At the r²SCAN level, Fe5V3B2 in P4/mbm, #127 shows a vanadium 3d density of states at the Fermi energy per eV per vanadium atom of 0.46, an iron 3d density of states at the Fermi energy per eV per iron atom of 0.41 and a boron 2p density of states at the Fermi energy per eV per boron atom of 0.066.
At the r²SCAN level, Y2CaSr in P4mm, #99 shows an ε2^inter(0.5 eV) of 54, an ε2^inter(0.75 eV) of 42, an ε2^inter(1 eV) of 35, an ε2^inter(1.25 eV) of 28, an ε2^inter(1.5 eV) of 21 and an ε2^inter(2 eV) of 11.
According to r²SCAN + spin-orbit coupling, AgTlRbF3 in P21/m, #11 has a r2SCAN band gap with spin-orbit coupling of 1.66 eV.
At the r²SCAN level, AlGaSrBa in Amm2, #38 shows a real part of the dielectric function at 633 nm of 0.53 and an imaginary dielectric function ε2(633 nm) of 11.
At the HSE level, Mn2CoBa3O9 in C2/m, #12 shows a computed direct band gap of 2.87 eV.
According to r²SCAN, Sn4Ga3CuBa2 in P-4m2, #115 has a resistivity × MFP, worst axis of 129 ×10⁻¹⁶ Ω m².
According to r²SCAN, RhPtZn3Sn2 in P63/mmc has a 450 nm reflectance of 50 %, a 550 nm reflectance of 48 %, a 633 nm reflectance of 52 % and a 650 nm reflectance of 52 %.
At the r²SCAN+U shifted to the HSE06 gap level, LiMnCl3 in R-3 shows a n⊥c (λ = 589 nm) of 1.80 and a refractive index along the c axis at 589 nm of 1.79.
At the r²SCAN level, Zr3SiN in Cmcm, #63 shows an average net Bader charge per Zr atom of 1.31 e, an average net Bader charge per Si atom of -1.99 e and an average net Bader charge per N atom of -1.93 e.
At the r²SCAN level, strontium metaantimonate (SrSb2O6) in P63/mcm, #193 shows a CBM effective mass of 0.44 m0.
According to r²SCAN+rVV10, C16H18N4Na2O12V2 in P-1 has a formation energy per atom of -0.71 eV per atom.
According to r²SCAN+U, Fe15O16 in P1 has a hydrostatic pressure coefficient of the energy gap of -15.4 meV/GPa, a computed derivative of the band gap with respect to ln V of 2.33 eV, a computed direct band gap deformation potential ∂Eg,dir/∂ln V of 2.29 eV, a d ln M/d ln V of 0.11 and a bulk modulus of 151 GPa.